PBE predicts that VNiSi in F-43m has an enthalpy of formation of -0.32 eV/atom.
As measured, GaN (P63mc) has a formation enthalpy of -37.7 kcal/mol (standard heat of formation extracted from N2 equilibrium pressure curve, equilibrium N2 pressure). PBE predicts that β-GaN has an enthalpy of formation of -0.46 eV/atom.
When SiC (F-43m) is measured, the formation enthalpy is -65.3 kJ/mol (cubic, beta, 298.15 K). PBEsol gives 3C-SiC (remark: doubtful: it includes the strain energy of another functional's geometry) an enthalpy of formation of -0.27 eV/atom.
PBE predicts that ScGaAlN3 in Cmmm has an enthalpy of formation of -0.93 eV/atom.
PET-OMat-S (machine-learned potential) predicts that ordered SnS0.5Se0.5 in P4/mmm has an enthalpy of formation of -0.42 eV/atom.
PBE gives TaNb in Pm-3m an enthalpy of formation of 0.00 eV/atom.
PBEsol gives ordered ZnS0.25Se0.25Te0.5 in Cm an enthalpy of formation of -0.52 eV/atom.
LDA gives NaCrTe2 in R-3m (remark: doubtful: it includes the strain energy of another functional's geometry) an enthalpy of formation of -0.37 eV/atom.